[r2SCAN] lithium niobate-type MgTiO3, Sr substituting for Ti, 1/8 substitution: total magnetization of the cell = 1.999 Bohr magnetons, max. atomic spin moment m_s = 0.498 Bohr magnetons
[rVV10] GaSF (R3m): CBM effective mass = 0.25 m0
[OFR2] Hf2AlN MAX phase: mean density of states in a window of roughly ±0.4 eV centred on E_F = 0.340 states/eV per atom
[optB86b-vdW] NiAu, (001) surface slab, ~14 Å thick: total magnetic moment per atom = 0.24 μ_B/atom
[r²SCAN+D3(BJ)] trigonal ZrSn3S5Se3 (P3m1, trigonal), neutral S monovacancy (site 1 of 5), 36-atom supercell, referenced to the pure elements: ΔE_f = 1.78 eV
[r2SCAN] TaMo (C2/m), (010) surface, 6.8 Å film: γ_surf = 3.00 J/m^2
[LDA] monoclinic BiAlB2O6 (C2, monoclinic) (remark: doubtful: it includes the strain energy of another functional's geometry): heat of formation = -2.54 eV atom⁻¹
[PBEsol] rhombohedral W3TeO12 (R-3, rhombohedral): heat of formation = -1.88 eV atom⁻¹
[r2SCAN] orthorhombic Hg2MgO3 (Cmc21, orthorhombic): heat of formation = -1.13 eV atom⁻¹
[WC] Cu2MnGeS4 (Fmm2): total magnetic moment per atom = 0.62 μ_B/atom
[r2SCAN] tetragonal La4Cu2O (I4/mmm, tetragonal), F substituting for O, 1/5 substitution: cell length a = 5.003 Å, cell length c = 14.38 Å, mean dopant-site bond length (CN = 6) = 2.663 Å, per-atom volume change ΔV/V_0 = 0.573 %
[HSE06] delta-Al3Ni2, Sb substituting for Al (6-fold site), 1/18 substitution: mean density of states in a window of roughly ±0.4 eV centred on E_F = 0.204 states/eV per atom